Simulation summary

We ran r²SCAN on Na2RhSbSe4 in P21/m (2 + 2 superlattice) and found that its harmonic mean of the directional hole effective masses is 0.827 m0.